First-principles data

formula & case & functional & remark & quadrupole coupling C_Q of ¹⁷O [MHz] & field-gradient asymmetry η \\
\hline
amorphous In-Zn oxide (In:Zn = 1:5) & O atom (bonded to 2 In and 2 Zn; 3.95 Å from the defect) at interstitial H (charge -1; as a hydroxyl; nearest metals In at 2.3 Å, Zn at 2.4 Å, Zn at 2.5 Å, Zn at 2.5 Å and Zn at 2.6 Å) & r2SCAN & such values missed their lab check; a learned potential made the glass; metals trap two of the electrons, and in HSE06 such forms are almost never as stable as charge +1 & -2.34 & 0.49 \\